We ran r2SCAN meta-GGA on γ-In2Se3 and found that its refractive indices for light polarised (across c) is 2.620 and its refractive indices for light polarised (along c) is 2.588.
We ran r2SCAN meta-GGA on Ga2BaO4 (space group P6_322) and found that its refractive indices for light polarised (across c) is 1.797 and its refractive indices for light polarised (along c) is 1.780.